First-principles data

GdSc22NbTe12Se24 in Pm, no. 6 | r²SCAN+rVV10 | shear modulus 31 GPa | Young's modulus 76 GPa
TaNb2AuC2S in R3m, no. 160 | r²SCAN | shear modulus 79 GPa | Young's modulus 208 GPa
Gd5IrSb4 in I4/m, no. 87 | r²SCAN+rVV10 | shear modulus 39 GPa | Young's modulus 100 GPa
Tb2Tc3Ga in P6_3/mmc, no. 194 | r²SCAN | shear modulus 44 GPa | Young's modulus 119 GPa
ScIr3B in Pm-3m | r²SCAN | shear modulus 132 GPa | Young's modulus 338 GPa
Ni2Pt3Si3 in Pbam, no. 55 | r²SCAN | shear modulus 30 GPa | Young's modulus 84 GPa
CsLa3SnTe3 in P21/m | r²SCAN+rVV10 | shear modulus 21 GPa | Young's modulus 52 GPa
CsSc4Ir12Be2Ge2 in I4/mmm, no. 139 | r²SCAN | shear modulus 61 GPa | Young's modulus 153 GPa
CaMg3Te4 in R-3m | r²SCAN | shear modulus 24 GPa | Young's modulus 62 GPa
Sc2Se2S in C2/m, no. 12 | r²SCAN | shear modulus 38 GPa | Young's modulus 94 GPa
Bi2CrSiO8 in P2_1/m, no. 11 | r²SCAN | shear modulus 27 GPa | Young's modulus 68 GPa
LiNdSe2 in R-3m | r²SCAN+rVV10 | shear modulus 25 GPa | Young's modulus 62 GPa
dolomite CaMg(CO3)2 | r²SCAN | shear modulus 48 GPa | Young's modulus 123 GPa; vs measured: shear modulus 45 GPa (dolomite, isotropic polycrystal average), Young's modulus 116.6 GPa (dolomite)
Sc2Zr6Ga3C4Cl in P-6m2 | r²SCAN | shear modulus 88 GPa | Young's modulus 214 GPa
Nb2C in P-3m1 | r²SCAN+rVV10 | shear modulus 101 GPa | Young's modulus 265 GPa
PdZr8As4Te8 in R-3m, no. 166 | r²SCAN | shear modulus 33 GPa | Young's modulus 83 GPa